{"formula": "bare molybdenum(110)", "case": "reaction [C4H9S]* + ZnEt2 → Et* + [C4H9S]ZnEt* (ZnEt2 = diethylzinc) at a full inhibitor layer of butanethiol (bound by BuSH → C4H9S* + ½ H2; 5.9 per nm²), less one molecule per cell,, 1.54 nm² cell", "xc": "optB88-vdW//r2SCAN+rVV10", "remark": "not checked against measurements", "reaction energy (from the separated reactants to the adsorbed products) [eV]": -0.31}
{"formula": "bare Ru(0001)", "case": "tricarbonyl(trimethylenemethane)ruthenium adsorbed on a full inhibitor layer of FC6H4NH2 (bound by FC6H4NH2 → C6H5NF* + ½ H2; 2.5 per nm²), less one molecule per cell,, 1.57 nm² cell", "xc": "r2SCAN+rVV10", "remark": "it binds more strongly between the inhibitors", "shortest distance from the molecule's C to the surface's Ru [Å]": 2.44, "height of the precursor's Ru above the undisturbed layer's top heavy atom [Å]": 1.3, "net Bader charge of the adsorbed molecule [e]": -0.12}